Zr_Si–Fᵢ in α-quartz SiO₂ (charge 0, spin 1/2, about C1 symmetry, nucleus: Si with 4 O at 1.60 to 1.67 Å, 1.67 Å from the atom with the most spin) was studied in HSE06 hybrid DFT, where its spin density integrated over the atom's Voronoi cell equals -0.010 electrons, its atomic s spin population ρ_s (PAW sphere) equals -0.003 electrons, its p-orbital spin population in the atom's PAW sphere equals -0.007 electrons and its d-orbital spin population in the atom's PAW sphere equals -0.002 electrons.

Within transition-state theory on RPBE with r²SCAN+rVV10's prefactor, a single Co adatom on two layers of pseudomorphic Pt on Ru(0001) (remark: not checked against measurements; the adatom is metastable, as it's lower once it enters or rearranges the surface; the added element's arrangement is assumed) is found to have a rate constant k_hop(25 °C) per path, easiest direction of 3.2e+09 s⁻¹, a rate constant k_hop(100 °C) per path, easiest direction of 1.2e+10 s⁻¹ and a rate constant k_hop(250 °C) per path, easiest direction of 5.5e+10 s⁻¹.

Within TASK, interstitial H near the interface of amorphous ZrO2 on amorphous Al2O3 (1.4 Å into the amorphous Al2O3 from interface 2, bonded to 1 O at charge +1, bonded to 1 Zr at charge -1) (remark: one site in one model; a metastable level in HSE06; includes a wider rearrangement of the stack; the H stays a proton, with its electrons on the stack's own atoms; its depth differs with its charge; the same calculation in HSE06 missed its lab check) is found to have a (+1/0) charge transition level above the VBM of amorphous ZrO₂ of 4.28 eV.

A Sc_Hf center in ferroelectric orthorhombic HfO₂ (spin-polarized, total moment 2 μB at charge state +1 and 1 μB at charge state 0) was studied in DD-r²SCAN (remark: the same atoms are lower as another defect; from an extrapolated curve; such values missed their lab check), where its relaxation energy in charge state +1, from the equilibrium geometry of charge state 0 equals 1.19 eV and its Huang–Rhys factor on the q = +1 potential energy surface, starting from the q = 0 structure equals 38.

The reaction Mn(OCH3)* + Cl* → Mn vacancy + MnCl(OCH3)(g) at a top Mn atom (originally bonded to 5 Cl) on MnCl₂(101̄4) (periodic surface cell, 1.58 nm² in area) was studied in ωB97M-V//r²SCAN+rVV10 (remark: not checked against measurements), where its etch product desorption energy equals 3.53 eV.

Na diffusion by exchange with a vacancy in Nb₄N₃ [I4/mmm] (substitutional on the Nb site, paired with V_Nb) was studied in r2SCAN meta-GGA (remark: not checked against measurements; activation energies built on it missed their lab check), where its barrier to migration parallel to the (001) plane equals 3.65 eV, its upper bound on the barrier to 3D long-range migration, E_m equals 4.79 eV and its peak energy of the highest impurity–vacancy exchange step, measured from the most strongly bound impurity–vacancy pair equals 2.56 eV.

A Mo_Ga center in β-Ga₂O₃ [C2/m] (charge 0, spin 3/2, on the Ga site with 6 O at a mean 2.00 Å, about Cs symmetry, nucleus: Ga with 4 O at 1.83 to 1.86 Å, 3.33 Å from the atom with the most spin) was studied in HSE06 hybrid DFT, where its nuclear quadrupole coupling constant (NQCC) of gallium-69 equals 18.4 MHz, its EFG asymmetry (V_xx − V_yy)/V_zz equals 0.45, its spin density integrated over the atom's Voronoi cell equals 0.005 electrons, its atomic s spin population ρ_s (PAW sphere) equals 0.002 electrons, its p-orbital spin population in the atom's PAW sphere equals 0.002 electrons and its d-orbital spin population in the atom's PAW sphere equals 0.001 electrons.

A Zn atom (bonded to 4 O; to 5 O without the defect; 2.46 Å from the defect) at an O vacancy (charge +2; the missing O was bonded to 2 In and 2 Zn; nearest metals In at 2.2 Å, Zn at 2.5 Å, Zn at 2.5 Å, Zn at 2.9 Å and Zn at 3.2 Å) in amorphous In-Ga-Zn oxide (In:Ga:Zn = 5:1:6) was studied in r2SCAN meta-GGA (remark: such values missed their lab check; a learned potential made the glass; includes a lasting rearrangement of the glass), where its electric quadrupole interaction constant C_Q(⁶⁷Zn) equals 18.6 MHz and its electric-field-gradient (EFG) asymmetry η equals 0.75.

HfO₂ (polar orthorhombic, No. 29) doped with Sr and W on 6.25% and 6.25% of the cation sites respectively (zero stress, single Hf₂₈Sr₂W₂O₆₄ SQS, single domain, axis 1 ∥ long axis, axis 3 ∥ P (fluorite reference)) was studied in DFT-LDA (remark: not checked against measurements), where its piezoelectric modulus e33 equals -1.59 C m⁻², its piezoelectric modulus e31 equals -1.55 C m⁻², its piezoelectric modulus e32 equals -1.35 C m⁻², its piezoelectric modulus e15 equals -0.15 C m⁻² and its piezoelectric modulus e24 equals 0.74 C m⁻².

the transition state of the gas-phase ligand exchange GaH(CH3)2 + AlH3 → GaH2(CH3) + AlH2(CH3) (singlet path, step 2 of 2) was studied in ωB97X-D3(BJ), where its interatomic distance R(Ga-C) for the bond cleaved during the reaction equals 3.15 Å, its Mayer bond order of the Ga–C bond broken in the reaction equals 0.06, its interatomic distance R(Al-H) for the bond cleaved during the reaction equals 1.87 Å, its Mayer bond order of the Al–H bond broken in the reaction equals 0.29, its Ga–H separation for the bond created by the reaction equals 1.64 Å and its MBO of the Ga–H bond that forms in the reaction equals 0.64.

Within ωB97X-D3(BJ), the gas-phase reaction Rh(Me-amd)(CO)₂ + PH₃ → RhH(Me-amd)(PH₂)(CO)₂ (Me-amd: N,N'-dimethylacetamidinate) is found to have an activation entropy ΔS‡ at 298 K and 1 bar for the singlet pathway from isolated reactants of -146.4 J/(mol K) and a ΔZPVE from the separated reactants to the singlet TS of 0.9 kJ/mol.

Within r2SCAN meta-GGA, (100) cleavage with H occupying interstitial sites on the fracture plane in Ir [Fm3̄m] (H coverage of the plane 13.54 atoms nm⁻² or 1 per primitive 1×1 cell, no net cell charge, cleavage through a 1.92 Å interlayer gap) (remark: not checked against measurements) is found to have a relaxed work of separation W_sep (both surfaces combined) of 2.30 J/m^2.

Within HSE06 on r²SCAN geometries, a Ga atom (bonded to 4 O at 1.81 to 1.89 Å) (the lower in coupling of 2 such) in amorphous gallium-zinc oxide (1:2 Ga:Zn) (sample 4, generated by quenching, no defect introduced) (remark: such values missed their lab check; a learned potential made the glass) is found to have a NQCC C_Q for Ga-71 of -12.7 MHz.

A C atom (in CO2; bonded to 2 O, and to Si of the surface) of reacted CO2 (inserted into a surface Si-Si bond) on Si(100)-(2×1), with one NH2 and one H on each dimer, and every NH2 on the same side of the row (coverage 0.85 per nm²) was studied in r²SCAN on r²SCAN+rVV10 geometries (remark: other products may be lower; less sure, as electrons probably drifted into a level that the hole pulls down), where its q_Bader(C) with the core hole (hole charge included) equals 0.23 e and its Bader electron gain ΔN of the adsorbate in response to core ionization (overestimates the transferred charge) equals 0.59.

The band of the antisymmetric Al-N stretch of N bonded to three Al and Si (mixed with the skeletal bend at Al bonded to four N; the higher in wavenumber of 2 such; 2 modes per cell) at the reacting site after the step SiMe3(NMe2) → SiMe3* + NMe2* on clean AlN(101̄0) slab (computational cell 0.9 nm² in area) was studied in DFT (PBEsol) (remark: not checked against measurements; the product may have lower forms), where its IR band intensity per simulation cell (electric field along the surface normal) equals 1.1 km/mol.

a shorted capacitor of polar (Pca21) Hf0.5Zr0.5O2 (111) between Re(0001) electrodes (6 cation planes thick, ordered alloy, hcp Re strained to fit the film, abrupt single-domain model, polarization counted from cubic fluorite) was studied in PBEsol on r²SCAN+rVV10 geometries (remark: the same calculation in HSE06 missed its lab check), where its Φ_n (P pointing away from the interface) equals 1.40 eV, its n-type SBH (polarization into the interface) equals 1.55 eV, its Φ_p (P pointing away from the interface) equals 2.61 eV and its Φ_p (P pointing toward the interface) equals 2.47 eV.

diffusion of the pair of substitutional As and a vacancy on Si sites along the (103)[010] symmetric tilt grain boundary in C11b MoSi2 was studied in RPBE (remark: not checked against measurements), where its ΔE_m ([010]) equals 1.55 eV, its ΔE_m ([3̄01]) equals 2.10 eV, its lowest activation energy for migration along the boundary minus that in the bulk equals 0.73 eV and its migration barrier in the easiest direction minus the bulk's, plus the segregation energy equals -0.55 eV.

Within PBEsol on HSE06 geometries, Al_Zr–Ta_Hf in HfZrO₄ [Pc] (polar orthorhombic phase, Hf and Zr in alternate (001) planes, charge +1, spin 1/2, about C1 symmetry, nucleus: Zr with 7 O at 2.04 to 2.30 Å, 3.67 Å from the atom with the most spin) (remark: hardly checked against measurements for such a metal; a lower, rearranged state exists; the isotropic part lacks core polarization) is found to have an anisotropic component (A∥ − A_iso)/2 of the ⁹¹Zr hyperfine tensor of 0.18 MHz.

Within HSE06 on r²SCAN+rVV10 geometries, antipolar orthorhombic (Pbca) ZrO2 with Ca on 3.12% of the cation sites and W on 3.12% of the cation sites (stress-free, one quasi-random Zr30CaWO64 cell) (remark: not checked against measurements) is found to have a calculated E_gap (counting any defect levels) of 4.00 eV.

Within harmonic transition-state theory on r²SCAN+rVV10//rev-vdW-DF2, the reaction SiH₂Cl₂* → SiHCl₂* + H* on Si-terminated IrSi(011) (axes b < a < c) precovered with 10.2 F per nm² (slab area 1.57 × 10⁻¹⁴ cm² per cell) (remark: the same calculation in rev-vdW-DF2 missed its lab check on clean surfaces' barriers; the layer has a lower arrangement that the search missed; the surface itself rearranges; counts from the reactant's rearranged layer; the search may have missed a lower arrangement of the layer; may include a further rebuilding of the surface) is found to have a log10 of the reactive sticking probability at 300 °C, assuming no blocking by the layer of -6.6.

gaseous SiH2F2 (name: difluorosilane) was studied in binary-encounter-Bethe (BEB) theory on G0W0 levels//ωB97X-D3(BJ) (remark: not checked against measurements), where its position of the maximum in the electron ionisation cross-section equals 98 eV.

Within LAK on r²SCAN geometries, heavily doped GaSb (F-43m) with 1.56% substitution of Ga by Cd ([Cd] = 2.7×10²⁰ cm⁻³) (without spin-orbit coupling, r2SCAN+rVV10 cell size and shape kept as before doping, periodically spaced neutral dopants) (remark: the same calculation in HSE06 missed its lab check) is found to have an absorption-edge blueshift of the pristine host in the rigid-band approximation (RBA) at equivalent hole doping of 0.319 eV, an optical effective mass of the undoped host at the same hole concentration in the rigid-band approximation of 0.310 m_e and an unscreened plasma frequency ħω_p (rigid-band model of the undoped host, same hole density) of 1.10 eV.

Within PBEsol on r²SCAN geometries, Ta on Si's site in Pd2Si [P-62m] (the lowest of the inequivalent sites, rich limits set by the pure elements or spontaneous vacancies, ignoring other compounds) (remark: not checked against measurements) is found to have a Ta impurity formation energy in the Pd-rich limit, referenced to bulk Ta of -0.28 eV and a Ta impurity formation energy in the Si-rich limit, referenced to bulk Ta of 2.01 eV.

FeAl [Pm-3m] (in tension along [100], other stresses relaxed) was studied in DFT (PBEsol) (remark: past the first instability in r2SCAN), where its true tensile stress σ at ε = 7.5% equals 11.6 GPa, its true tensile stress σ at ε = 10% equals 14.4 GPa, its true tensile stress σ at ε = 12.5% equals 16.7 GPa, its true tensile stress σ at ε = 13.8% equals 17.6 GPa, its true tensile stress σ at ε = 15% equals 17.8 GPa and its true tensile stress σ at ε = 16.2% equals 17.3 GPa.

Within ωB97M-V/SMD//B3LYP-D4 with 12 explicit outer waters, aqueous [Rh(C5H7O2)(H2O)4]²⁺ (octahedral, singlet, ligand bound by 2 carbonyl O; ligand, in any protonation state: acetylacetonate) is found to have a sum of IAO charges on the outer-shell water molecules of 0.58 e.

Within harmonic transition-state theory on optB88-vdW//rev-vdW-DF2, the reaction TiCpCl3* → TiCpCl2* + Cl* on Si-terminated C54-TiSi2(111) precovered with 8.8 Cl per nm² (slab area 1.36 × 10⁻¹⁴ cm² per cell) (remark: the same calculation in rev-vdW-DF2 missed its lab check on clean surfaces' barriers; the layer has a lower arrangement that the search missed; the surface itself rearranges; counts from the reactant's rearranged layer; the top may be too high, as its layer is in a higher form than the reactant's; the search may have missed a lower arrangement of the layer; may include a further rebuilding of the surface; no saddle, and the path may rise further; may be too fast, as any rise to the separated fragments isn't counted) is found to have a log10 of the reactive sticking probability at 300 °C, assuming no blocking by the layer of -17.6.

amorphous HfAl₂O₅ with one added Ti atom (charge state q = +1, electron chemical potential at midgap, average over the cells' most stable sites) was studied in PBEsol on r²SCAN geometries (remark: not checked against measurements; a learned potential made the glass; charge or spin leaves the guest in some cells; the glass settled further in some cells; this method may prefer other sites), where its incorporation energy with respect to bulk Ti equals 0.61 eV and its insertion energy relative to an isolated Ti atom equals -5.22 eV.

Within HSE06 hybrid DFT, Mo on Zr's site in monoclinic ZrO2 [P21/c] (charge -1, spin 3/2, about C1 symmetry, nucleus: O with 2 Zr at 2.00 to 2.13 Å and 1 Mo at 2.03 Å, 2.03 Å from the atom with the most spin) is found to have a p-orbital spin population in the atom's PAW sphere of 0.019 electrons.

a free-standing rutile (P42/mnm) TiO₂(110) slab with 6 cation layers ((2×1) slab cell, clean, 1 Ca-for-Ti substitution and 1 V_O per 38 Å² surface unit cell, dopants in the surface cation plane) was studied in r²SCAN on r²SCAN+rVV10 geometries (remark: not checked against measurements), where its solution energy (taking up rock-salt CaO and giving off rutile TiO2) equals 0.086 eV per Ca and its doping-induced change in the vacuum level difference (dopant-side surface minus opposite surface) equals -1.03 eV.

Within PBEsol ΔSCF on HSE06+D3(BJ) geometries, an O atom (bonded to 3 Hf at 2.02 to 2.25 Å; 1.9 Å from the defect's centre; 4.9 Å into the amorphous HfO2 from the interface) at an O vacancy (charge +2; 5.1 Å into the amorphous HfO2 from the interface) in a stack of monolayer MoS₂ capped with amorphous HfO₂ (remark: atoms' shifts narrowly missed their lab check; one small model of the interface; includes a wider rearrangement of the stack) is found to have an O 1s core-level shift relative to the same atom in the defect-free structure of 0.55 eV, an O 1s initial-state shift referenced to the same atom without the defect of 0.59 eV and a final-state contribution to the O 1s core-level shift relative to the same atom without the defect of -0.04 eV.

An O atom (neighbours Ga at 1.89 Å (which has 4 O), Zn at 2.00 Å (4 O), In at 2.15 Å (5 O), Zn at 2.16 Å (3 O); 2.4 Å from the defect) at an O vacancy (charge 0; the missing O was bonded to 1 Ga and 3 Zn; nearest metals Zn at 1.5 Å, Ga at 2.2 Å, Zn at 2.4 Å, Zn at 2.6 Å and Ga at 3.1 Å) in amorphous multicomponent oxide with In, Ga and Zn cations in a mole ratio of 1:3:6 (1 eV broadening applied, energy calibrant: measured ZnO peak) was studied in r²SCAN with half a core hole (remark: not checked against measurements; a learned potential made the glass; it may ionize in a larger cell), where its O K-edge XAS peak cross-section (1st of 3 peaks) equals 1.15 Mb, its O K-edge absorption cross section at the 2nd of 3 peaks equals 1.07 Mb and its peak absorption cross section σ_peak at the oxygen K edge (3rd peak out of 3) equals 0.63 Mb.

the gas-phase reaction Ga(iPr-amd)3 → Ga(iPr-amd)2 + iPr-amd (iPr-amd: N,N'-diisopropylacetamidinato) was studied in a collision-limit estimate on r²SCAN-D4//PBE0-D3(BJ) (remark: not checked against measurements), where its log10 of an upper bound on the high-pressure rate constant in s⁻¹ at 400 °C equals -2.8.